DFT results

| crystal | space group | system | functional | remark | result | lab value |
|---|---|---|---|---|---|---|
| MnZr3N5 | C2/m | - | r²SCAN | - | site magnetic moment (max.) 2.74 μ_B; magnetization 0.00 T; absolute value of the spin polarization at E$_F$ 0.00 %; magnetic energy difference ΔE = E$_{other}$ − E$_{FM}$ (lowest-energy other order) -128 meV per magnetic atom | - |
| Cs$_2$Na$_2$Tc$_2$O$_{11}$P$_2$ | R32 | - | HSE | - | formation energy -2.04 eV/atom | - |
| NiCu$_2$O$_3$ | C2/m | - | r2SCAN+U | - | formation energy -0.88 eV/atom | - |
| Ba3Y2P4 | C2/c | - | r²SCAN | - | theoretical bandgap 1.60 eV | - |
| Co$_4$BaN$_2$ | P$\bar{1}$ | - | r²SCAN | - | atomic volume 14.6 Å³/atom | - |
| Zr$_5$O$_3$ | P2$_1$ | - | r²SCAN | - | formation energy -2.20 eV/atom | - |
| V$_3$NaO$_5$ | Cmcm | - | r²SCAN | - | formation energy -2.52 eV/atom | - |
| Ti8MnPd3In4 | P4/mmm | - | r²SCAN | - | density 7.23 g/cm^3; signed distance to the hull of all other phases (positive above) 85 meV atom⁻¹; crystal binding energy relative to isolated atoms 4.21 eV/atom; density of states at the Fermi level 0.63 per eV per atom | - |
| Si$_2$Bi$_2$Se | P2$_1$/m | - | r2SCAN+rVV10 | - | atomic volume 27.5 Å³/atom | - |
| NbTaAg$_2$Te$_5$ | P3m1 | - | r2SCAN+rVV10 | - | density 7.95 g/cm^3; signed distance to the hull of all other phases (positive above) 124 meV atom⁻¹; crystal binding energy relative to isolated atoms 4.00 eV/atom; density of states at the Fermi level 0.49 per eV per atom | - |
| BeB$_2$O$_4$ | R$\bar{3}$ | (10$\bar{1}$1) facet | r²SCAN | - | specific surface energy 1.52 J/m^2 | - |
| ZrMgN$_2$ | R$\bar{3}$m | - | diffusion Monte Carlo on cohesion (with LDA's fixed nodes, against r2SCAN+rVV10) | - | change in cohesive energy on going from DFT to diffusion QMC -0.07 eV/atom | - |
| Cu$_2$BaO$_3$ | I4$_1$/amd | - | HSE | - | formation energy -1.35 eV/atom | - |
| Ge2WO5 | Cc | - | r2SCAN+rVV10 | - | atomic volume 15.8 Å³/atom | - |
| Mn11Pb2As6 | P4mm | - | r²SCAN | - | atomic volume 18.1 Å³/atom | - |
| MoTaRhO$_7$ | P2$_1$2$_1$2 | - | r2SCAN+rVV10 | - | net spin moment 0.00 μB per atom | - |
| NiAs-type NiS | - | transition: Néel | HSE06 fit to orders | - | T_N^MF (HSE06, energy mapping) 933 K; Weiss temperature θ from exchange constants fitted to HSE06 spin-configuration energies -1088 K; width of the magnon spectrum from mapping HSE06 energies of magnetic orders onto a spin model 251 meV; magnon velocity from HSE06 energy mapping 88.6 km s⁻¹ | Curie-Weiss temperature = -3000 K (β, NiAs type, powder, approximate, fit 300-750 K, magnetic susceptibility) |
| FeNi$_2$SbO$_6$ | R3 | (0001) facet | r²SCAN | may be polar | specific surface energy 1.12 J/m^2 | - |
| InFeNiO$_4$ | Pc | - | r2SCAN+U | - | bulk elastic modulus 169 GPa | - |
| HfBa$_3$Se$_5$ | P4/mbm | - | r²SCAN | - | theoretical E$_g$^dir 1.38 eV | - |
| AlCo$_2$LaO$_5$ | Cmcm | - | r2SCAN+U | - | density 6.14 g/cm^3; signed distance to the hull of all other phases (positive above) 156 meV atom⁻¹ | - |
| HfInAuO$_5$ | P42$_1$2 | - | r²SCAN | - | atomic volume 11.4 Å³/atom | - |
| Lu$_2$BaSe$_4$ | Pnma | (111) facet | r²SCAN | - | specific surface energy 0.73 J/m^2 | - |
| CuBe2GaSe4 | I-4 | - | r²SCAN | - | rigidity modulus 43 GPa; Young's modulus 109 GPa | - |
| VLi$_5$P$_3$ | Imm2 | - | r²SCAN | - | net spin moment 0.11 μB per atom | - |
| Ni7Zn | Fm-3m | - | GGA-PBEsol | - | atomic volume 10.6 Å³/atom | - |
| TiBa$_4$As$_4$ | P$\bar{4}$3n | gap: HSE06, wavelength: 589, thickness: 500 | an independent-particle absorption spectrum (r2SCAN, shifted to HSE06's gap) | - | theoretical absorption onset offset E$_{onset}$ − E$_g$ 0.02 eV; refractive index at a wavelength of 589 nm 3.64; birefringence Δn at 589 nm 0.000 | - |
| MoV$_8$Ge | P2/m | (10$\bar{2}$) facet | r²SCAN | - | work function φ 4.11 eV | - |
| Ni2O(OH)2 | R-3m | - | HSE06+D3 | - | formation energy -1.30 eV/atom | - |
| CdAs2 | I4122 | (100) surface | r²SCAN | - | specific surface energy 0.54 J/m^2 | - |
| Al$_3$NiGe$_3$ | R3m | - | r²SCAN | - | net spin moment 0.00 μB per atom | - |
| Rh$_3$CoO$_6$ | P$\bar{3}$m1 | - | r2SCAN+U | the magnetic order is undecided | net spin moment 0.00 μB per atom | - |